DFT results

Q: What does DFT-r2SCAN give for the In-Pd complex formed by replacing two Cu atoms with one In and one Pd in Cu (space group Fm3̄m) (108-site cell, d_pair = 3.53 Å, site-to-site distance 3.57 Å, 4 host neighbors in common)?
A: The change in the relaxation volume on pairing is -0.2 Å³, the largest displacement of a host atom is 0.12 Å, the Bader charge of In is 0.44 e, the shortest In-Cu distance is 2.61 Å, the displacement of In off the lattice site is 0.02 Å and the Bader charge of Pd is -0.41 e.